{"formula": "TaTiN2", "sg": "P4/mmm", "case": "+1.6% biaxial strain in the (001) plane", "xc": "CHGNet 0.3.0 (machine-learned potential)", "frequency of the lowest Γ-point optical mode (negative values denote imaginary frequencies) [1/cm]": -67.03}
{"formula": "CuSn2", "sg": "I4/mmm", "xc": "LDA", "remark": "doubtful: it includes the strain energy of another functional's geometry", "formation energy [eV atom⁻¹]": 0.1}
{"formula": "CNNbTa", "sg": "P3m1", "case": "uniaxially strained by +2.4% along [0001], zero transverse strain", "xc": "r²SCAN", "density of states within about 0.2 eV of the Fermi energy [states/eV per atom]": 0.527, "⟨v_F⟩ [10⁵ m/s]": 3.709, "strain energy per atom [meV per atom]": 15.62, "σ (uniaxial, tension positive) [GPa]": 18.28}
{"formula": "AlNbO6Sr2", "sg": "P4/mmm", "xc": "SevenNet-l3i5 (machine-learned potential)", "frequency of the lowest Γ-point optical mode (negative values denote imaginary frequencies) [1/cm]": -38.01}